At the HSE06 level, a neutral Si vacancy in LuAlSi [Cmcm] (36-atom cell) shows a density of states within about 0.4 eV of the Fermi level of 0.251 states/eV per atom.
At the r2SCAN level, a neutral O interstitial (O_i) in Ni5O8 [R-3m, #166] (simulation box of 26 atoms) shows a density of states within about 0.4 eV of the Fermi level of 0.203 states/eV per atom, a spin polarisation near the Fermi level of 67.08 %, a net spin moment of the cell of 8 μB and a largest spin moment on one atom of 1.674 μB.